Simulation summary

formula & system & method & remark & activation energy for permeation, from the gas phase to the top of the easiest path through the glass [eV] & E_TS − E_min for diffusion (TS: highest point of the easiest path through the glass, min: lowest-energy site) [eV] \\
\hline
densified form of amorphous SiO₂ & one HF molecule, single-cell bottleneck in a ring containing 10 silicon and 10 oxygen atoms, center-to-nearest-atom distance 1.9 Å in the pristine glass, closest approach 1.55 Å between H and O & rev-vdW-DF2 on r2SCAN+rVV10 geometries & not checked against measurements; the glass is a bond-switching model; a lower path may be missing & 0.74 & 1.05 \\